hexagonal Zn₂CaSi₂ (space group P6₃/mmc) was studied in PET-OMAD-S (machine-learned potential), where its formation enthalpy equals -0.1 eV per atom. AuAs (space group Cmcm) (on the lattice of AuSb) was studied in r2SCAN, where its average nearest-neighbor distance equals 2.619 Å and its mean distance between the arsenic site and the 5 closest atoms equals 2.759 Å.